* monoclinic Cd$_{3}$Bi$_{2}$S$_{2}$Cl$_{8}$ (C2/m): SevenNet-l3i5+D3(BJ) (machine-learned potential) softest optical mode frequency at q = 0 (negative if unstable) 15.05 cm-1
* tetragonal Co$_{2}$NiGe$_{3}$ (P4/mmm): PET-OMat-S (machine-learned potential) softest optical mode frequency at q = 0 (negative if unstable) 48.61 cm-1